Relaxed structures from a DFT study of these cases:
- an N vacancy with added H near the interface of Si3N4 on Si(001)
- an N vacancy near the interface of Si3N4 on Si(001)

They can include metastable forms and reference structures, such as a clean host or a free molecule. Learned potentials proposed many of the starting structures, and made any amorphous part.

A periodic cell (H19N71Si163, charge -1, net moment 1 μB), relaxed in r2SCAN:
253
Lattice="11.5491 0 0 0 11.5491 0 0.5542 0.4135 28.1478" pbc="T T T"
N 6.894 3.54 0.044
Si 6.576 8.946 0.021
N 11.438 5.057 0.149
N 6.564 10.632 0.109
H 0.151 6.017 0.331
N 4.063 3.919 0.472
N 4.164 0.216 0.558
Si 9.719 0.473 0.775
Si 9.935 4.596 0.989
Si 9.735 8.496 0.956
Si 2.504 3.454 1.148
Si 5.664 3.799 1.217
Si 2.553 11.526 1.217
Si 2.83 7.723 1.325
Si 5.653 11.409 1.392
Si 5.227 7.837 1.537
Si 9.973 2.385 2.204
Si 2.145 5.662 2.347
Si 9.784 6.422 2.385
Si 5.898 5.814 2.508
Si 9.648 10.225 2.478
Si 6.003 1.91 2.571
Si 2.172 9.643 2.562
Si 2.279 1.801 2.705
Si 5.727 9.681 2.92
Si 8.047 2.165 3.719
Si 0.201 6.063 3.702
Si 0.207 2.151 3.78
Si 7.884 6.063 3.773
Si 0.112 9.887 3.763
Si 3.981 5.779 3.892
Si 7.837 9.856 3.944
Si 4.158 1.931 4.054
Si 3.849 9.741 4.21
Si 0.191 4.112 5.107
Si 7.938 4.085 5.111
Si 0.18 7.932 5.144
Si 0.174 0.228 5.19
Si 7.903 0.274 5.223
Si 7.86 7.898 5.242
Si 4.057 3.929 5.3
Si 3.959 7.71 5.317
Si 4.014 0.123 5.492
Si 9.836 4.063 6.514
Si 9.818 0.182 6.599
Si 2.071 4.034 6.562
Si 6.03 4.036 6.56
Si 5.938 7.848 6.601
Si 2.032 7.853 6.617
Si 9.819 7.865 6.552
Si 2.021 0.206 6.688
Si 6.022 0.189 6.684
Si 9.819 2.154 7.915
Si 9.82 5.954 7.935
Si 2.047 2.157 7.987
Si 5.985 2.151 7.98
Si 2.062 5.935 7.961
Si 5.975 5.938 7.958
Si 2.074 9.773 7.979
Si 5.978 9.762 7.979
Si 9.813 9.773 7.953
Si 4.017 2.159 9.297
Si 7.917 2.154 9.317
Si 11.693 2.154 9.35
Si 11.718 5.935 9.338
Si 4.017 5.96 9.289
Si 7.894 5.954 9.313
Si 7.891 9.744 9.343
Si 4.025 9.78 9.312
Si 11.722 9.749 9.356
Si 4.022 0.192 10.6
Si 7.896 0.188 10.606
Si 11.719 0.179 10.63
Si 4.008 4.074 10.685
Si 7.888 4.071 10.715
Si 11.72 4.063 10.745
Si 7.878 7.824 10.743
Si 11.732 7.819 10.75
Si 4.021 7.85 10.704
Si 5.956 0.226 11.928
Si 2.107 0.211 11.961
Si 5.926 4.088 12.048
Si 9.802 11.676 11.973
Si 2.117 4.082 12.098
Si 9.801 4.073 12.095
Si 2.123 7.833 12.126
Si 5.924 7.832 12.107
Si 9.801 7.786 12.113
Si 5.888 2.129 13.319
Si 9.805 2.062 13.275
Si 2.082 9.86 13.331
Si 5.985 9.874 13.286
Si 2.145 2.108 13.359
Si 9.804 9.761 13.36
Si 2.144 5.931 13.606
Si 5.889 5.915 13.567
Si 9.805 5.919 13.598
Si 7.855 2.011 14.544
Si 11.726 2.039 14.602
Si 4.052 10.023 14.578
Si 7.874 9.735 14.688
Si 11.719 9.791 14.717
Si 4.028 2.199 14.791
Si 7.817 5.84 14.933
Si 11.764 5.933 14.991
Si 4.031 5.919 15.118
Si 7.867 11.71 15.944
Si 4.139 8.212 15.968
Si 11.652 11.74 16.026
Si 4.028 0.288 16.126
Si 7.846 3.732 16.091
Si 11.695 3.806 16.11
Si 7.796 7.862 16.161
Si 11.862 7.989 16.243
Si 3.983 3.801 16.585
H 9.64 9.806 17.113
Si 9.704 0.685 17.307
Si 9.773 3.15 17.298
Si 9.773 8.321 17.312
Si 2.006 0.267 17.4
Si 2.386 8.686 17.393
Si 6.038 11.68 17.401
Si 5.919 8.502 17.471
Si 6.151 3.18 17.659
Si 1.786 3.335 17.743
N 6.075 10.104 18.183
N 2.154 10.263 18.23
N 6.29 1.521 18.459
N 1.619 1.672 18.48
N 2.779 7.448 18.555
N 5.655 7.326 18.72
H 6.367 6.602 18.777
N 9.757 3.967 18.896
N 1.286 4.547 18.945
H 11.601 7.277 18.922
H 6.779 10.075 18.931
N 6.584 4.3 18.955
N 3.963 5.074 19.425
Si 4.179 6.8 19.409
N 11.206 9.923 19.447
Si 9.988 11.177 19.435
Si 1.372 7.406 19.57
Si 9.896 8.737 19.616
Si 8.161 4.048 19.691
Si 11.294 4.241 19.764
Si 1.335 10.208 19.793
Si 0.839 1.39 20.094
N 8.814 10.089 20.128
Si 5.266 4.194 20.193
N 10.732 0.86 20.298
Si 6.345 1.635 20.253
Si 2.414 4.938 20.275
H 10.119 1.615 20.587
N 4.951 2.581 20.64
N 1.708 8.795 20.561
N 7.72 2.632 20.656
N 0.506 2.948 20.703
N 1.734 6.396 20.837
N 1.753 11.598 20.774
H 4.059 9.987 20.854
N 9.344 7.766 20.966
N 8.348 5.057 21.09
H 6.199 8.547 21.068
N 10.917 5.092 21.245
N 4.188 7.135 21.182
N 5.997 0.481 21.483
Si 2.646 7.78 21.549
H 6.489 5.65 21.562
Si 8.404 9.21 21.589
N 5.729 4.987 21.663
Si 9.568 6.156 21.662
N 6.695 9.15 21.721
N 3.021 4.429 21.817
N 4.043 10.138 21.864
Si 8.232 3.596 22.011
Si 4.649 1.63 22.147
Si 11.196 3.537 22.059
Si 4.271 5.669 22.219
Si 5.733 10.491 22.245
Si 2.898 11.487 22.218
N 9.739 2.786 22.362
H 11.633 8.741 22.473
H 2.072 1.64 22.575
Si 2.449 3.137 22.83
H 11.065 11.59 22.772
N 11.345 7.967 23.061
N 2.441 8.094 23.135
N 9.016 9.548 23.219
N 0.73 3.36 23.304
N 9.284 6.431 23.399
N 7.968 3.82 23.725
N 8.225 0.938 23.846
N 5.368 1.948 23.8
H 0.751 5.138 23.781
Si 9.85 8.086 23.823
N 2.221 10.86 23.828
N 10.94 11.547 23.784
Si 9.086 2.421 23.901
N 4.23 5.919 23.926
Si 1.138 7.445 23.958
N 6.081 10.765 23.97
N 1.374 5.823 24.182
Si 9.269 11.094 24.16
H 4.468 7.887 24.253
Si 2.725 9.254 24.331
Si 6.568 0.842 24.398
N 3.05 3.51 24.389
Si 8.393 5.345 24.473
N 4.338 8.773 24.731
Si 0.871 11.565 24.73
Si 2.827 5.186 24.772
Si 11.952 2.808 24.866
N 7.042 6.312 24.88
Si 4.458 2.771 25.039
Si 5.506 5.619 25.018
N 10.247 2.528 25.082
N 1.452 8.441 25.348
Si 5.585 9.751 25.274
N 1.294 1.528 25.502
N 10.127 8.401 25.549
N 5.243 4.111 25.779
N 8.842 10.84 25.843
N 11.912 4.069 26.005
N 9.109 4.924 26.007
N 11.928 10.736 26.11
N 6.579 0.98 26.157
Si 11.696 9.058 26.244
N 3.924 1.732 26.317
Si 10.27 3.736 26.267
N 7.007 8.836 26.286
Si 8.849 9.229 26.343
Si 6.777 7.07 26.442
N 2.83 5.331 26.511
N 4.764 10.568 26.504
N 5.214 6.488 26.583
Si 2.306 1.743 26.922
H 4.033 10.03 26.95
Si 5.038 0.626 26.975
Si 8.004 11.933 27.005
Si 4.46 5.033 27.07
Si 1.418 4.593 27.188
H 10.1 3.265 27.638
Si 8.602 5.105 27.68
N 7.791 6.595 27.705
Si 12.005 11.102 27.787
N 9.019 1.32 27.903
N 2.075 3.193 27.958
H 2.995 8.312 28.044
N 11.615 9.284 28.012
N 2.037 11.906 27.983
H 7.783 2.984 28.122
H 8.402 7.326 28.059
N 8.863 9.007 28.057

A periodic cell (H19N71Si163), relaxed in r2SCAN:
253
Lattice="11.5491 0 0 0 11.5491 0 0.5542 0.4135 28.1478" pbc="T T T"
N 6.857 3.534 0.017
Si 6.59 8.951 0.037
N 11.394 5.049 0.088
N 6.566 10.64 0.097
H 0.093 6.014 0.27
N 4.039 3.933 0.453
N 4.165 0.217 0.567
Si 9.71 0.465 0.763
Si 9.922 4.563 0.977
Si 9.74 8.473 0.956
Si 2.476 3.474 1.138
Si 5.64 3.795 1.206
Si 2.553 11.525 1.231
Si 2.824 7.728 1.316
Si 5.657 11.409 1.397
Si 5.224 7.832 1.533
Si 9.967 2.365 2.204
Si 2.128 5.669 2.337
Si 9.772 6.394 2.372
Si 5.886 5.804 2.502
Si 9.641 10.211 2.466
Si 5.994 1.912 2.568
Si 2.169 9.639 2.566
Si 2.268 1.811 2.695
Si 5.726 9.674 2.918
Si 8.036 2.156 3.717
Si 0.185 6.05 3.698
Si 0.199 2.139 3.779
Si 7.874 6.046 3.767
Si 0.103 9.878 3.76
Si 3.967 5.767 3.882
Si 7.834 9.841 3.941
Si 4.145 1.924 4.048
Si 3.846 9.729 4.209
Si 0.179 4.098 5.106
Si 7.927 4.071 5.111
Si 0.165 7.919 5.138
Si 0.163 0.216 5.19
Si 7.892 0.261 5.218
Si 7.85 7.88 5.236
Si 4.044 3.919 5.296
Si 3.946 7.694 5.312
Si 4.001 0.114 5.486
Si 9.823 4.046 6.515
Si 9.805 7.847 6.549
Si 9.805 0.167 6.596
Si 2.059 4.018 6.561
Si 6.016 4.019 6.557
Si 2.018 7.835 6.611
Si 5.926 7.827 6.594
Si 2.01 0.189 6.686
Si 6.009 0.173 6.678
Si 9.803 2.136 7.916
Si 9.805 5.936 7.935
Si 9.797 9.754 7.948
Si 2.033 2.139 7.987
Si 5.971 2.132 7.976
Si 2.047 5.918 7.96
Si 5.961 5.919 7.956
Si 5.961 9.742 7.97
Si 2.059 9.753 7.975
Si 4.003 2.136 9.296
Si 7.899 2.129 9.318
Si 11.677 2.132 9.349
Si 4.003 5.938 9.288
Si 7.878 5.931 9.311
Si 11.701 5.914 9.338
Si 7.872 9.718 9.335
Si 4.01 9.755 9.306
Si 11.705 9.726 9.351
Si 4.005 0.164 10.598
Si 7.873 0.157 10.601
Si 11.701 11.704 10.625
Si 7.869 4.048 10.714
Si 11.702 4.04 10.744
Si 3.994 4.05 10.685
Si 4.005 7.827 10.703
Si 7.859 7.8 10.74
Si 11.711 7.798 10.75
Si 5.936 0.191 11.93
Si 2.088 0.179 11.956
Si 9.779 11.64 11.963
Si 9.781 4.046 12.095
Si 2.101 4.055 12.095
Si 5.909 4.063 12.053
Si 2.105 7.807 12.122
Si 5.908 7.807 12.108
Si 9.778 7.761 12.113
Si 9.774 2.025 13.26
Si 5.871 2.096 13.316
Si 2.058 9.831 13.331
Si 5.963 9.841 13.298
Si 2.124 2.077 13.35
Si 9.782 9.734 13.364
Si 2.126 5.904 13.6
Si 5.872 5.892 13.573
Si 9.784 5.893 13.599
Si 7.835 1.977 14.546
Si 11.694 1.987 14.576
Si 4.023 9.982 14.585
Si 7.855 9.718 14.7
Si 11.698 9.741 14.72
Si 4.01 2.16 14.781
Si 7.799 5.82 14.943
Si 11.748 5.895 14.984
Si 4.008 5.899 15.118
Si 4.092 8.187 16
Si 7.841 11.689 15.97
Si 11.629 11.697 16.014
Si 4.006 0.252 16.122
Si 7.828 3.7 16.091
Si 11.66 3.753 16.072
Si 7.786 7.847 16.174
Si 11.848 7.939 16.256
Si 3.962 3.77 16.557
H 9.663 9.773 17.138
Si 9.695 0.649 17.316
Si 9.753 3.115 17.297
Si 9.773 8.284 17.326
Si 2.333 8.64 17.442
Si 6.001 11.665 17.423
Si 1.984 11.771 17.383
Si 5.901 8.492 17.464
Si 6.12 3.152 17.649
Si 1.76 3.273 17.676
N 6.049 10.088 18.212
N 2.133 10.247 18.259
N 6.216 1.512 18.499
N 1.611 1.623 18.462
H 6.34 6.574 18.744
N 5.641 7.312 18.712
N 2.738 7.478 18.659
N 1.262 4.493 18.842
N 9.735 3.937 18.899
H 6.812 10.057 18.9
N 6.582 4.273 18.951
H 11.645 7.486 19.155
N 3.963 5.085 19.429
Si 4.156 6.817 19.398
Si 9.989 11.151 19.449
N 11.219 9.918 19.517
Si 9.948 8.687 19.622
Si 8.153 4.018 19.7
Si 11.292 4.242 19.734
Si 1.434 7.414 19.835
Si 1.334 10.208 19.82
Si 0.832 1.396 20.063
N 8.823 10.046 20.123
Si 5.296 4.228 20.166
Si 2.354 4.95 20.162
N 10.733 0.849 20.303
Si 6.274 1.629 20.288
H 10.12 1.622 20.535
N 4.882 2.606 20.71
N 7.664 2.615 20.69
N 0.514 2.952 20.65
N 1.807 8.868 20.683
H 4.187 10.282 20.734
N 1.75 11.625 20.822
N 1.64 6.22 20.894
N 9.355 7.732 20.975
H 6.261 8.617 20.961
N 8.321 5.035 21.103
N 4.189 7.231 21.146
N 10.879 5.035 21.245
H 3.784 3.707 21.448
N 5.89 0.438 21.467
N 5.678 5.06 21.637
H 6.513 5.634 21.586
Si 3.143 8.469 21.646
Si 8.438 9.179 21.581
Si 9.57 6.12 21.665
N 6.715 9.122 21.722
N 4.041 10.033 21.724
N 3.091 4.405 21.76
Si 11.226 3.491 22.031
Si 8.241 3.573 22.02
Si 4.458 1.598 22.201
Si 4.254 5.826 22.185
Si 2.87 11.433 22.214
Si 5.811 10.477 22.261
N 9.754 2.77 22.365
H 11.619 8.793 22.408
H 11.049 11.615 22.776
Si 2.523 3.1 22.883
N 11.376 8.021 23.017
N 2.562 8.185 23.15
N 0.809 3.084 23.214
N 9.019 9.531 23.215
N 9.331 6.41 23.41
N 7.973 3.802 23.732
N 8.205 0.934 23.835
N 5.264 1.903 23.801
Si 1.209 7.478 23.816
Si 9.885 8.079 23.809
N 2.214 10.875 23.814
N 10.927 11.54 23.787
Si 9.096 2.405 23.903
N 4.221 5.973 23.905
N 1.414 5.834 24.032
N 6.083 10.75 23.968
Si 9.253 11.081 24.152
Si 6.54 0.85 24.39
N 3.047 3.571 24.428
H 0.604 5.34 24.387
H 4.437 7.873 24.386
Si 2.722 9.275 24.443
Si 8.409 5.332 24.476
Si 0.846 11.561 24.743
Si 11.984 2.771 24.835
Si 2.828 5.245 24.764
N 4.349 8.8 24.791
N 7.055 6.305 24.864
Si 5.51 5.631 24.996
N 10.277 2.526 25.065
Si 4.434 2.79 25.068
N 1.435 8.42 25.309
Si 5.618 9.756 25.316
N 1.299 1.509 25.523
N 10.134 8.394 25.538
N 5.243 4.131 25.765
N 8.834 10.836 25.831
N 11.947 4.121 25.884
N 9.119 4.899 26.012
N 6.572 1 26.142
N 11.946 10.709 26.11
Si 10.313 3.741 26.243
Si 11.694 9.031 26.238
N 3.916 1.758 26.347
N 7.012 8.838 26.278
Si 8.855 9.225 26.338
Si 6.786 7.071 26.429
N 2.819 5.377 26.502
N 4.766 10.603 26.501
N 5.215 6.507 26.553
Si 2.297 1.739 26.948
Si 5.039 0.652 26.992
H 4.085 10.043 26.996
Si 8.004 11.942 26.994
Si 4.452 5.062 27.059
Si 1.412 4.604 27.151
H 10.28 3.267 27.624
Si 8.586 5.086 27.681
N 7.799 6.589 27.684
Si 12.007 11.083 27.794
N 9.029 1.339 27.868
N 2.041 3.206 27.933
H 2.998 8.324 28.032
N 8.869 9.004 28.049
N 11.619 9.259 28.004
N 2.035 11.899 27.993
H 7.754 2.98 28.105
H 8.404 7.317 28.055

A periodic cell (H19N71Si163), relaxed in r2SCAN:
253
Lattice="11.5491 0 0 0 11.5491 0 0.5542 0.4135 28.1478" pbc="T T T"
N 6.856 3.527 0.017
Si 6.567 8.945 0.026
N 11.389 5.022 0.076
N 6.555 10.635 0.093
H 0.095 5.986 0.256
N 4.035 3.912 0.467
N 4.16 0.192 0.563
Si 9.702 0.451 0.762
Si 9.922 4.547 0.983
Si 9.719 8.463 0.965
Si 2.479 3.449 1.155
Si 5.641 3.789 1.211
Si 2.556 11.5 1.242
Si 2.82 7.718 1.323
Si 5.653 11.403 1.396
Si 5.217 7.829 1.535
Si 9.967 2.353 2.205
Si 2.128 5.66 2.343
Si 9.769 6.386 2.372
Si 5.886 5.803 2.501
Si 9.634 10.205 2.471
Si 5.994 1.906 2.57
Si 2.168 9.625 2.581
Si 2.271 1.79 2.707
Si 5.726 9.672 2.92
Si 8.037 2.157 3.719
Si 0.185 6.054 3.698
Si 0.2 2.14 3.783
Si 7.872 6.049 3.768
Si 0.1 9.882 3.764
Si 3.969 5.771 3.885
Si 7.831 9.847 3.947
Si 4.15 1.927 4.054
Si 3.851 9.732 4.216
Si 0.181 4.105 5.104
Si 7.93 4.077 5.112
Si 0.166 7.926 5.14
Si 0.165 0.221 5.194
Si 7.894 0.268 5.224
Si 7.854 7.886 5.239
Si 4.049 3.926 5.299
Si 3.953 7.7 5.319
Si 4.007 0.119 5.493
Si 9.828 4.061 6.514
Si 9.809 0.181 6.601
Si 2.062 4.032 6.56
Si 6.021 4.034 6.559
Si 2.022 7.85 6.612
Si 5.933 7.841 6.601
Si 9.809 7.861 6.553
Si 2.014 0.203 6.688
Si 6.014 0.188 6.685
Si 9.811 2.155 7.915
Si 9.813 5.952 7.936
Si 2.039 2.156 7.985
Si 5.978 2.151 7.98
Si 2.053 5.935 7.959
Si 5.969 5.935 7.96
Si 2.065 9.77 7.978
Si 5.971 9.759 7.977
Si 9.804 9.771 7.953
Si 4.009 2.162 9.295
Si 7.91 2.158 9.317
Si 11.685 2.157 9.349
Si 11.71 5.937 9.34
Si 4.009 5.963 9.287
Si 7.888 5.956 9.314
Si 7.883 9.746 9.343
Si 4.017 9.781 9.31
Si 11.713 9.751 9.356
Si 4.015 0.195 10.598
Si 7.89 0.193 10.604
Si 11.711 0.184 10.629
Si 4 4.078 10.684
Si 7.881 4.075 10.716
Si 11.713 4.066 10.745
Si 7.871 7.827 10.743
Si 4.014 7.853 10.703
Si 11.723 7.823 10.751
Si 5.949 0.235 11.924
Si 2.099 0.219 11.958
Si 5.918 4.096 12.047
Si 9.794 11.686 11.973
Si 2.11 4.089 12.098
Si 9.794 4.08 12.098
Si 2.116 7.84 12.124
Si 5.918 7.839 12.105
Si 9.792 7.794 12.116
Si 5.881 2.137 13.317
Si 9.793 2.071 13.28
Si 2.076 9.87 13.328
Si 5.982 9.883 13.28
Si 2.136 2.116 13.359
Si 9.797 9.774 13.36
Si 2.137 5.939 13.604
Si 5.883 5.924 13.566
Si 9.797 5.927 13.602
Si 7.842 2.023 14.552
Si 11.716 2.051 14.603
Si 4.049 10.036 14.569
Si 7.867 9.753 14.687
Si 11.713 9.806 14.714
Si 4.021 2.209 14.788
Si 7.809 5.847 14.936
Si 11.759 5.947 14.992
Si 4.025 5.934 15.116
Si 4.139 8.231 15.963
Si 7.846 11.723 15.956
Si 11.644 11.753 16.026
Si 4.028 0.297 16.121
Si 7.827 3.741 16.106
Si 11.684 3.82 16.112
Si 7.795 7.876 16.153
Si 11.863 8.008 16.242
Si 3.983 3.816 16.577
H 9.634 9.821 17.125
Si 9.691 0.696 17.304
Si 9.76 3.162 17.3
Si 9.771 8.334 17.304
Si 2.008 0.285 17.385
Si 2.391 8.718 17.39
Si 6.022 11.689 17.424
Si 5.924 8.513 17.462
Si 6.133 3.176 17.682
Si 1.794 3.365 17.728
N 6.061 10.108 18.198
N 2.153 10.296 18.244
N 6.255 1.527 18.497
N 1.636 1.692 18.473
N 2.791 7.487 18.561
H 6.366 6.58 18.729
N 5.671 7.322 18.701
N 9.741 3.975 18.911
N 1.289 4.584 18.933
H 11.602 7.32 18.913
H 6.768 10.079 18.941
N 6.561 4.281 18.994
N 3.963 5.091 19.426
Si 4.194 6.818 19.392
N 11.198 9.939 19.449
Si 9.976 11.186 19.424
Si 1.374 7.451 19.558
Si 9.894 8.739 19.61
Si 8.142 4.035 19.714
Si 11.295 4.271 19.731
Si 1.317 10.233 19.791
Si 0.844 1.412 20.053
N 8.814 10.091 20.132
Si 5.236 4.189 20.226
N 10.738 0.878 20.275
Si 6.295 1.623 20.302
Si 2.415 4.994 20.265
H 10.121 1.658 20.471
N 1.702 8.834 20.573
N 4.89 2.573 20.693
N 7.694 2.624 20.702
N 0.502 2.97 20.659
N 1.733 6.442 20.821
H 4.109 9.917 20.798
N 1.731 11.623 20.814
N 9.346 7.762 20.964
N 8.361 5.05 21.11
H 6.212 8.519 21.059
N 4.207 7.175 21.159
N 10.944 5.109 21.254
N 5.944 0.443 21.48
H 6.514 5.638 21.547
Si 2.667 7.818 21.529
Si 8.406 9.204 21.581
N 5.728 5.009 21.675
Si 9.571 6.163 21.674
N 6.702 9.118 21.722
N 3.027 4.558 21.835
N 4.049 10.022 21.813
Si 8.233 3.595 22.031
Si 11.216 3.565 22.009
Si 4.456 1.612 22.17
Si 4.296 5.751 22.214
Si 5.735 10.46 22.229
Si 2.932 11.342 22.168
N 9.779 2.829 22.39
H 11.615 8.738 22.45
H 0.685 1.927 22.834
Si 2.733 3.172 22.777
H 11.093 11.399 22.778
N 11.323 7.965 23.038
N 2.443 8.021 23.135
N 0.854 2.89 23.165
N 9.013 9.544 23.215
N 9.292 6.415 23.415
N 7.97 3.793 23.747
N 8.213 0.933 23.834
N 5.268 1.901 23.799
Si 9.838 8.082 23.824
N 2.195 10.796 23.781
N 10.946 11.519 23.781
Si 9.093 2.403 23.907
N 4.228 5.944 23.933
Si 1.109 7.397 23.91
N 6.066 10.739 23.956
N 1.318 5.745 24.097
Si 9.249 11.08 24.154
H 4.457 7.852 24.291
Si 2.705 9.19 24.336
Si 6.528 0.828 24.37
N 3.037 3.545 24.415
Si 8.397 5.323 24.486
H 0.586 5.293 24.643
N 4.322 8.756 24.735
Si 0.874 11.479 24.744
Si 2.819 5.218 24.755
Si 12.01 2.702 24.891
N 7.047 6.285 24.892
Si 5.505 5.609 25.026
N 10.296 2.491 25.058
Si 4.435 2.766 25.07
N 1.414 8.383 25.322
Si 5.573 9.737 25.273
N 1.328 1.44 25.526
N 10.111 8.38 25.55
N 5.236 4.105 25.784
N 8.832 10.828 25.832
N 11.959 4.056 25.901
N 9.133 4.877 26.012
N 6.566 0.975 26.131
N 11.941 10.677 26.125
Si 10.306 3.702 26.248
N 6.997 8.825 26.279
Si 11.681 9.004 26.256
Si 8.835 9.218 26.343
N 3.92 1.73 26.35
Si 6.777 7.06 26.449
N 2.812 5.342 26.499
N 4.748 10.564 26.491
N 5.211 6.483 26.585
Si 5.041 0.612 26.983
Si 2.314 1.696 26.964
H 4.04 10.018 26.964
Si 7.994 11.932 26.988
Si 4.445 5.035 27.072
Si 1.425 4.566 27.17
H 10.276 3.238 27.63
Si 8.591 5.074 27.685
N 7.811 6.578 27.689
Si 12.001 11.056 27.806
N 9.024 1.327 27.863
N 2.047 3.169 27.947
H 2.987 8.32 28.042
N 11.605 9.236 28.02
N 2.033 11.866 28.008
H 7.744 2.971 28.101
H 8.407 7.309 28.064
N 8.851 9.002 28.055
